Simulation summary

Q: What does HSE06 hybrid DFT give for monoclinic Ge$_2$Si (001) [P2$_1$, No. 4] (11.7 Å film, hydrogen-capped)?
A: The film thickness t between the outermost non-hydrogen atom centers is 10.76 angstrom and the smallest separation between two non-hydrogen atoms is 2.370 angstrom.

Q: What does r2SCAN meta-GGA give for the (111) surface of C [Fd-3m] (8.2 Å film, hydrogen-capped)?
A: The film thickness t between the outermost non-hydrogen atom centers is 6.645 angstrom and the smallest separation between two non-hydrogen atoms is 1.534 angstrom.

Task: estimate the r2SCAN meta-GGA result for monoclinic ordered Sn$_{0.25}$Ge$_{0.75}$ (100) [C2, No. 5] (10.4 Å film, hydrogen-capped).
Answer: film thickness t between the outermost non-hydrogen atom centers 8.447 angstrom and smallest separation between two non-hydrogen atoms 2.438 angstrom

Q: What does HSE06 hybrid DFT give for tetragonal ordered Ge$_{0.75}$Si$_{0.25}$ (110) [I$\bar{4}$2d, No. 122] (15.9 Å film, hydrogen-capped)?
A: The film thickness t between the outermost non-hydrogen atom centers is 13.89 angstrom and the smallest separation between two non-hydrogen atoms is 2.386 angstrom.

Task: estimate the r2SCAN meta-GGA result for monoclinic SnGe$_5$ (010) [P2$_1$/m, No. 11] (8.2 Å film, hydrogen-capped).
Answer: film thickness t between the outermost non-hydrogen atom centers 6.356 angstrom and smallest separation between two non-hydrogen atoms 2.435 angstrom

Q: What does HSE06 hybrid DFT give for orthorhombic ordered Si$_{0.5}$Sn$_{0.5}$ (010) [Pnnm, No. 58] (12.7 Å film, hydrogen-capped)?
A: The film thickness t between the outermost non-hydrogen atom centers is 10.60 angstrom and the smallest separation between two non-hydrogen atoms is 2.341 angstrom.

Task: estimate the r2SCAN meta-GGA result for monoclinic ordered Sn$_{0.5}$Ge$_{0.25}$Si$_{0.25}$ (010) [Pm, No. 6] (6.4 Å film, hydrogen-capped).
Answer: film thickness t between the outermost non-hydrogen atom centers 4.423 angstrom and smallest separation between two non-hydrogen atoms 2.391 angstrom

Q: What does HSE06 hybrid DFT give for monoclinic ordered Ge$_{0.4}$Si$_{0.6}$ (001) [C2/c, No. 15] (9.3 Å film, hydrogen-capped)?
A: The film thickness t between the outermost non-hydrogen atom centers is 8.750 angstrom and the smallest separation between two non-hydrogen atoms is 2.333 angstrom.

Q: What does r2SCAN meta-GGA give for the (010) surface of SnSi2Ge3 [Cmc21] (10.5 Å film, hydrogen-capped)?
A: The film thickness t between the outermost non-hydrogen atom centers is 8.196 angstrom and the smallest separation between two non-hydrogen atoms is 2.374 angstrom.

Q: What does r2SCAN meta-GGA give for orthorhombic ordered Sn$_{0.25}$Si$_{0.25}$Ge$_{0.5}$ (110) [Imm2, No. 44] (3.9 Å film, hydrogen-capped)?
A: The film thickness t between the outermost non-hydrogen atom centers is 3.839 angstrom and the smallest separation between two non-hydrogen atoms is 2.353 angstrom.

Task: estimate the r2SCAN meta-GGA result for orthorhombic SnGe$_2$ (001) [Cmcm, No. 63] (6.9 Å film, hydrogen-capped).
Answer: film thickness t between the outermost non-hydrogen atom centers 4.588 angstrom and smallest separation between two non-hydrogen atoms 2.456 angstrom

Task: estimate the HSE06 hybrid DFT result for tetragonal ordered Ge$_{0.2}$Si$_{0.8}$ (001) [I4$_1$/amd, No. 141] (20.5 Å film, hydrogen-capped).
Answer: film thickness t between the outermost non-hydrogen atom centers 19.14 angstrom and smallest separation between two non-hydrogen atoms 2.345 angstrom

Q: What does HSE06 hybrid DFT give for monoclinic GeSi$_5$ (010) [P2$_1$/m, No. 11] (7.7 Å film, hydrogen-capped)?
A: The film thickness t between the outermost non-hydrogen atom centers is 5.832 angstrom and the smallest separation between two non-hydrogen atoms is 2.341 angstrom.

Task: estimate the r2SCAN meta-GGA result for hexagonal ordered Sn$_{0.5}$Ge$_{0.5}$ (10$\bar{1}$0) [P6$_3$mc, No. 186] (11.2 Å film, hydrogen-capped).
Answer: film thickness t between the outermost non-hydrogen atom centers 8.632 angstrom and smallest separation between two non-hydrogen atoms 2.632 angstrom

Task: estimate the DFT (PBEsol) result for monoclinic ordered Si$_{0.5}$Ge$_{0.5}$ (001) [C2/m, No. 12] (13.4 Å film, hydrogen-capped) (remark: doubtful: the cell's symmetry or starting geometry may have kept it from a lower structure).
Answer: film thickness t between the outermost non-hydrogen atom centers 12.02 angstrom

Q: What does r2SCAN meta-GGA give for hexagonal Sn (0001) [P6$_3$/mmc, No. 194] (22.7 Å film, hydrogen-capped)?
A: The film thickness t between the outermost non-hydrogen atom centers is 19.83 angstrom and the smallest separation between two non-hydrogen atoms is 2.823 angstrom.

Q: What does HSE06 hybrid DFT give for orthorhombic ordered Sn$_{0.25}$Si$_{0.75}$ (010) [Imm2, No. 44] (13.2 Å film, hydrogen-capped)?
A: The film thickness t between the outermost non-hydrogen atom centers is 10.88 angstrom and the smallest separation between two non-hydrogen atoms is 2.360 angstrom.

Q: What does r2SCAN meta-GGA give for tetragonal ordered Sn$_{0.2}$Ge$_{0.8}$ (110) [I4$_1$/a, No. 88] (9.8 Å film, hydrogen-capped)?
A: The film thickness t between the outermost non-hydrogen atom centers is 8.968 angstrom and the smallest separation between two non-hydrogen atoms is 2.433 angstrom.

Task: estimate the HSE06 hybrid DFT result for monoclinic Si (001) [P2$_1$/m, No. 11] (15.7 Å film, hydrogen-capped).
Answer: film thickness t between the outermost non-hydrogen atom centers 14.18 angstrom and smallest separation between two non-hydrogen atoms 2.279 angstrom

Task: estimate the HSE06 hybrid DFT result for monoclinic Ge$_5$Si (100) [P2$_1$/m, No. 11] (13.8 Å film, hydrogen-capped).
Answer: film thickness t between the outermost non-hydrogen atom centers 12.64 angstrom and smallest separation between two non-hydrogen atoms 2.392 angstrom

Task: estimate the r2SCAN meta-GGA result for tetragonal SnGe$_4$C (100) [I$\bar{4}$m2, No. 119] (3.8 Å film, hydrogen-capped).
Answer: film thickness t between the outermost non-hydrogen atom centers 2.900 angstrom and smallest separation between two non-hydrogen atoms 1.969 angstrom

Task: estimate the HSE06 hybrid DFT result for monoclinic ordered Sn$_{0.2}$Ge$_{0.4}$Si$_{0.4}$ (100) [C2/m, No. 12] (10.1 Å film, hydrogen-capped).
Answer: film thickness t between the outermost non-hydrogen atom centers 8.066 angstrom and smallest separation between two non-hydrogen atoms 2.393 angstrom